First-principles data

crystal & system & functional & result \\
\hline
first intermediate in the aqueous cleavage of the Si-Si bond of SiF3-SiH3 (a cluster model of silicon) by F⁻ with NH4⁺ & 3 further explicit waters, etchant at 1 mol/L, its parts already together, associative path; at this point: adduct & ωB97M-V/SMD//B3LYP-D4 & Wiberg bond index (WBI) for the Si-Si bond to the departing group 0.90; net atomic charge of the silicon centre from intrinsic atomic orbitals 1.68 e; net atomic charge of the leaving Si from IAO population analysis 0.27 e \\
first intermediate in the aqueous cleavage of the Si-Si bond of SiH2-Si on an edge of a ten-atom cage cut from silicon and capped with H, as on a (100) face (a cluster model of silicon) by HF2⁻ with NH4⁺ & 3 further explicit waters, etchant at 1 mol/L, its parts already together, associative path; at this point: adduct & ωB97M-V/SMD//B3LYP-D4 & Wiberg bond index (WBI) for the Si-Si bond to the departing group 0.76; net atomic charge of the silicon centre from intrinsic atomic orbitals 0.57 e; net atomic charge of the leaving Si from IAO population analysis -0.12 e; Wiberg bond index (WBI) for the new Si-F bond 0.30 \\